Calculated properties

Crystal  Symmetry  System  Functional  Remark  Result
bixbyite indium oxide  Ia-3, No. 206  (Ti_In–Oᵢ) defect complex, charge +1, on the In site with 6 O at 2.13 to 2.23 Å, atom: O with 1 O at 1.47 Å, 1 Ti at 2.02 Å and 2 In at 2.21 to 2.33 Å, bonded to the defect's own O  r²SCAN ΔSCF  such values missed their lab check  O 1s XPS chemical shift relative to the defect-free host 2.92 eV; O 1s initial-state CLS vs. defect-free bulk 2.70 eV; core-hole screening component of the oxygen 1s XPS chemical shift vs. the defect-free crystal 0.22 eV
the reaction SiH3CH3* → CH3* + SiH3* on Si-terminated CoSi2(111) precovered with 3.4 acac per nm²  -  1.49 nm² cell, acac: acetylacetonate  rev-vdW-DF2  this method missed its lab check on clean surfaces' barriers; the layer has a lower arrangement that the search missed; the surface itself rearranges; the layer rearranges into a higher form than its reference, and a lower one may exist; the barrier may be too low, as DFT didn't follow the whole path  Ea,app (from the gas-phase reactant) 1.60 eV